Calculated properties

Q: What does transition-state theory on HSE06-D3(BJ)//r2SCAN+rVV10 with a CCSD(T) cluster correction give for the etch step (*N)SiF3 + HCl(g) + NH3(g) → *NH + NH3(g) + SiClF3(g) (HCl breaking the last Si-N back bond, with NH3 as the proton's relay; once the site has reacted with 2 HF) on β-Si3N4(0001) (NH2: 6.0 nm⁻², NH: 6.0 nm⁻²) (cell area 1.50 nm²) (remark: r2SCAN+rVV10 missed its lab check on barriers; a higher saddle may lie on the way; a proton is already shared or passed in the adsorbed state)?
A: The log10 of the rate constant in s⁻¹ for reaction from the adsorbed state at 25 °C is -10.3, the log10 of the rate constant in s⁻¹ for reaction from the adsorbed state at 250 °C is -0.6 and the log10 of the rate constant in s⁻¹ for reaction from the adsorbed state at 600 °C is 4.6.

Task: estimate the transition-state theory on HSE06-D3(BJ)//r2SCAN+rVV10 with a ωB97M-V cluster correction result for the reaction Si-H* + InCp → Si-In* + CpH (ligand exchange on a hydrogen-ended surface) on H:Si(100)-2×1 with both atoms of every dimer singly terminated (cell area 1.18 nm²) (remark: not checked against measurements).
Answer: log10 of the rate constant (s⁻¹) for reaction from the adsorbed state at 300 °C 0.0 and log10 of the rate constant (s⁻¹) for reaction from the adsorbed state at 400 °C 1.9